Calculated properties

Q: What does PBEsol on HSE06 geometries give for In on Ga's site next to Li on Ga's site in wurtzite GaN (space group P63mc) (charge 0, spin 1, about C1 symmetry, nucleus: N with 3 Ga at 1.94 to 1.96 Å and 1 Li at 2.26 Å, with the most spin)?
A: The isotropic ¹⁴N hfcc is 6.47 MHz, the dipolar hyperfine coupling T of ¹⁴N (A∥ = A_iso + 2T) is 10.2 MHz, the C_Q(¹⁴N) is 1.39 MHz and the ∫(ρ↑ − ρ↓) dV over the atom's Voronoi cell is 0.457 electrons.

Task: estimate the r2SCAN on HSE06 geometries result for a substitutional sulfur atom adjacent to a substitutional beryllium atom (S_C–Be_C) in diamond (carbon) (charge -1, spin 1/2, about Cs symmetry, nucleus: C with 3 C at 1.51 to 1.55 Å and 1 S at 1.70 Å, 1.7 Å from the atom with the most spin, mean of 2 alike).
Answer: ∫(ρ↑ − ρ↓) dV over the atom's Voronoi cell 0.046 electrons

Task: estimate the LDA result for wurtzite Zn0.67Mg0.33O with Ga on 8.33% of the cation sites and compensating vacancies on 4.17% of the cation sites (stress-free, one quasi-random Zn26Mg16Ga4O48 cell, single domain) (remark: not checked against measurements).
Answer: elastic stiffness constant C11 199 GPa, elastic stiffness constant C12 117 GPa, elastic stiffness constant C13 104 GPa, elastic stiffness constant C33 150 GPa and elastic stiffness constant C44 40 GPa

Task: estimate the GGA-PBEsol result for P in place of Ti at the coincidence-lattice heterointerface of C54 TiSi2(001) and Ru(0001) (area per solute atom 0.79 nm², surface unit cell ratio 1:3, rotation angle 29.9°, Ru strain 2% and 1.4%, axis convention a < b < c) (remark: the same calculation in r2SCAN missed its lab check; an idealized interface, with no sites tried inside the Ru; the conductor would break within itself first).
Answer: solute-induced change in the work of separation per solute atom in the Rice-Wang model, solute on the TiSi2 side after fracture (negative = embrittling) -1.38 eV

Task: estimate the PBEsol on r2SCAN geometries result for calcium diffusion by exchange with a vacancy in Ti2CN (space group I4_1/amd) (alloy with ordered site occupancy, diffusing atom at a Ti lattice site, forming a pair with a missing Ti atom) (remark: not checked against measurements).
Answer: vacancy–solute binding energy, positive for attraction -0.01 eV

Q: What does DD-PBE0 on HSE06 geometries give for an interstitial hydrogen atom adjacent to the indium vacancy (H_i–V_In) in indium monophosphide (charge -1, spin 1/2, about Cs symmetry, nucleus: In with 4 P at 2.55 to 2.57 Å, 2.56 Å from the atom with the most spin)?
A: The ∫(ρ↑ − ρ↓) dV over the atom's Voronoi cell is 0.002 electrons.

Q: What does optB88-vdW//rev-vdW-DF2 give for the reaction Rh(acac)(cod)* → Rh(cyclo[CCH2CH2CHCHCH2CH2CH])(acac)* + H* on Rh(211) precovered with 5.6 Al per nm² (1.78 nm² cell, acac: acetylacetonate, cod: 1,5-cyclooctadiene) (remark: the same calculation in rev-vdW-DF2 missed its lab check on clean surfaces' barriers; the clean surface was searched harder than the layer)?
A: The transition-state energy relative to that on the clean surface, both referenced to the gas phase is 0.56 eV.

Task: estimate the HSE result for an iron dopant on a hafnium site (Fe_Hf) in hafnium zirconate (space group Pc) (M_tot = 6 μ_B at q = 0, M_tot = 5 μ_B at q = -1) (remark: the same atoms are lower as another defect; the spin is unsure; the host also self-traps holes; such energies were too low in their lab check).
Answer: E_opt (vertical), hole photoionization to the valence band from charge 0 2.17 eV

Task: estimate the r²SCAN result for B on C's site next to B on Si's site in 3C-SiC (space group F-43m) (3C polytype, charge 0, C3v symmetry, local vibrational mode: the only one, mostly of atoms other than the defect's B and B, 2-fold degenerate, in a phonon gap).
Answer: mode KE fraction on one C at 1.64 Å from defect B (max. of 3 values) 0.23, 2nd largest fractional contribution to the mode kinetic energy among the 3 C neighbours 1.64 Å away from the B of the defect 0.22, squared amplitude of the normalised mass-weighted eigenvector on a C atom 1.64 Å from the defect B, 3rd largest of 3 such values 0.22 and kinetic energy distribution (KED) fraction of the mode for the defect B nearest C 0.08

Task: estimate the DD-PBE0 on HSE06 geometries result for a vacancy of O next to interstitial H in ZrSiO4 (space group I41/amd) (charge -2, spin 1/2, about C1 symmetry, nucleus: Zr with 1 H at 2.02 Å and 7 O at 2.11 to 2.33 Å, 3.15 Å from the atom with the most spin) (remark: hardly checked against measurements for such a metal; the orbital term is left out, and may be large; the isotropic part lacks core polarization).
Answer: ⁹¹Zr anisotropic hyperfine coupling constant b (A∥ = a + 2b) -9.39 MHz

Task: estimate the r2SCAN with a full core hole result for the O atom (of those within 4 Å) whose 1s level changes most at an O vacancy (charge 0) in amorphous indium gallium zinc oxide with an atomic ratio of In:Ga:Zn = 2:1:1 (remark: such values missed their lab check; a learned potential made the glass; some sites may ionize in a larger cell; some sites include a lasting rearrangement of the glass).
Answer: mean O K-edge absorption onset over 33 sites (cross-section threshold 0.25 Mb, 1 eV broadening, calibrated to the measured ZnO peak) 531.43 eV, lowest O K-edge XAS onset energy among 33 sites (at a cross section of 0.25 Mb, broadened by 1 eV, aligned to the experimental ZnO peak) 530.51 eV, O K-edge XANES onset energy (maximum across 33 sites, 0.25 Mb cross-section criterion, 1 eV broadening, energy scale aligned with the measured ZnO peak) 532.23 eV, standard deviation (1σ) of the O K-edge absorption onset over 33 sites 0.38 eV, mean O K-edge onset energy of the 4 sites coordinated by 2 In and 1 Ga (at a cross section of 0.25 Mb, 1 eV broadening, aligned to the experimental ZnO peak) 531.72 eV and mean O K-edge absorption onset over the 6 sites bonded to 2 In, 1 Ga and 1 Zn (cross-section threshold 0.25 Mb, 1 eV broadening, calibrated to the measured ZnO peak) 531.72 eV

Task: estimate the r2SCAN+rVV10 result for a Si adatom on Nb(110) (remark: not checked against measurements).
Answer: adsorption energy relative to the free atom (negative = bound) -5.324 eV

Task: estimate the r²SCAN result for the interstitial-interstitial C–O complex in ruthenium monoaluminide (space group Pm-3m) (CsCl type structure, 108-site supercell, 2.49 Å apart, sharing 1 host neighbour, C beside 2 Al and 4 Ru, O beside 2 Al and 2 Ru) (remark: not checked against measurements).
Answer: binding energy of the complex (positive if association is favoured) -0.768 eV

Q: What does PBEsol ΔSCF on r2SCAN+rVV10 geometries give for a Si atom (in C4H13N2Si; bonded to H and 2 N, and to O of the surface) of the adsorbed product of the step SiH(NMe2)3 → SiH(NMe2)2* + NMe2* on bare wurtzite ZnO(10-10) (coverage 0.75 per nm²) (remark: not checked against measurements; the product may have lower forms)?
A: The Si 2p3/2 CLS vs. Si bonded to H and 3 N in gas-phase SiH(NMe2)3 is 0.96 eV.

Task: estimate the LAK ΔSCF on r2SCAN geometries result for a Ga atom (with a share of the trapped electrons; neighbours O at 1.85, 1.86 and 1.95 Å; nearest metal Zn at 2.45 Å; 1.65 Å from the defect) at an O vacancy (charge 0; the missing O was bonded to 1 Ga and 2 Zn; nearest metals Zn at 1.6 Å, Zn at 1.6 Å, Ga at 1.6 Å, Zn at 3.2 Å and Zn at 3.4 Å) in a-GaZnO (Ga:Zn = 1:5) (remark: not checked against measurements; a learned potential made the glass).
Answer: Ga 2p BE shift vs. mean Ga BE of the defect-free film -0.13 eV

Q: What does harmonic transition-state theory on rev-vdW-DF2 give for the reaction Cu(hfac)(cod)* → Cu(cod)* + hfac* on Al-terminated θ-CuAl2(001) precovered with 3.8 CH3 per nm² (1.83 nm² cell, cod: 1,5-cyclooctadiene, hfac: hexafluoroacetylacetonate) (remark: this method missed its lab check on clean surfaces' barriers; the surface itself rearranges; the search may have missed a lower arrangement of the layer; may be too fast, as any rise to the separated fragments isn't counted)?
A: The log10 of the unblocked reaction probability per gas-surface encounter at 300 °C (no blocking by the layer) is 0.0.

Task: estimate the r2SCAN-D4/SMD//B3LYP-D4 result for the Si-C bond of SiF3-CH2OH cleaved by water in aqueous solution (a cluster model of an as-made or plasma-treated low-k film) (microsolvated by 3 additional waters, in pure water, associative channel) (remark: this method missed its lab check; the change with temperature is unreliable).
Answer: log₁₀(k_TST/s⁻¹) per bond (pure H₂O, 80 °C) -4.7 and log₁₀(k_TST/s⁻¹) per bond (pure H₂O, 160 °C) -3.0

Q: What does r2SCAN+rVV10 give for a surface O atom (bonded to Hf, and to Sn of the adsorbate; level with the adsorbate-free surface's top heavy atom) beside the adsorbed product of the step O-H* + O-Sn(NMe2)3* → (O)2Sn(NMe2)2* + HNMe2 (earlier: Sn(NMe2)4 binds at O-H and loses NMe2 as HNMe2) on OH-terminated m-HfO2(-111) (terminal OH: 2.3 nm⁻², bridging OH: 2.3 nm⁻²) (adsorbed at a surface density of 0.76 × 10¹⁴ per cm²) (remark: the product may have lower forms)?
A: The O–Hf bond length is 2.01 Å and the surface–adsorbate O–Sn bond length is 1.93 Å.

Task: estimate the r2SCAN+rVV10//rev-vdW-DF2 result for the reaction Ti(N(CH3)2)3Cp(g) + 11 AlH(CH3)2(g) → TiAl(s) + 10 Al(CH3)3(g) + 3 HCN(g) + 7/2 H2(g) (remark: this method missed its lab check, putting depositions too far uphill).
Answer: electronic energy of reaction -0.56 eV, reaction free energy at 200 °C with each gas at 1 bar -3.90 eV, reaction free energy at 300 °C with each gas at 1 bar -4.58 eV and reaction free energy at 400 °C with each gas at 1 bar -5.26 eV

Q: What does PBE0-D3(BJ)//ωB97X-D3(BJ) give for the oxidative addition [Ir(Me-amd)(CO)] + CH3OH → [IrH(Me-amd)(CH3O)(CO)] in the gas phase (Me-amd: N,N'-dimethylacetamidinate) (remark: the same calculation in ωB97M-V missed its lab check on transition metals' reaction enthalpies)?
A: The enthalpy change of the reaction at 298 K is -130.4 kJ/mol.

Task: estimate the BEEF-vdW on rev-vdW-DF2 geometries result for an ordered monolayer of the amine C8H19N (R-NH2 → RNH2*, R = octyl) on clean Pt(111) (remark: not checked against measurements; a small difference, which magnifies errors).
Answer: differential reaction energy per molecule from 3.75 to 4.28 molecules/nm² (negative = favorable) -0.6 eV and differential reaction energy per molecule from 4.28 to 5.00 molecules/nm² (negative = favorable) -0.1 eV

Task: estimate the LAK + Landauer transport result for substitutional Ni on Si sites at the (113) twin boundary in C54 TiSi2 (2.79 at./nm² of solute, a < b < c) (remark: the same calculation in r2SCAN missed its lab check on pure metals' clean boundaries; the solute changed the boundary's structure; may not be converged).
Answer: change in specific resistance relative to the clean grain boundary -0.050 fΩ m², specific resistance 1.61 fΩ m², mean electron reflectivity 49.3 % and Landauer conductance per unit area 0.3059 ×10¹⁵ S/m²

Q: What does DD-PBE0 on HSE06 geometries give for P on Si's site next to S on O's site in α-quartz SiO2 (space group P3221) (charge 0, spin 1/2, about C1 symmetry, nucleus: Si with 3 O at 1.61 to 1.62 Å and 1 S at 2.06 Å, 3.32 Å from the atom with the most spin) (remark: this charge is never the stable one; the isotropic part lacks core polarization)?
A: The A_iso(²⁹Si) is -9.24 MHz and the anisotropic part b of the silicon-29 hyperfine interaction (where A∥ = a + 2b) is -1.69 MHz.

Q: What does RPBE ΔSCF on r2SCAN+rVV10 geometries give for an O atom (in CO; bonded to C, and to W of the surface) of the adsorbed product of the step Ni(CO)4 → Ni(CO)3* + CO* on bare W(110) (coverage 0.88 per nm²) (remark: not checked against measurements; the product may have lower forms)?
A: The O 1s binding energy shift relative to O bonded to C in gas-phase Ni(CO)4 (work function of the adsorbate-free surface added) is -4.38 eV.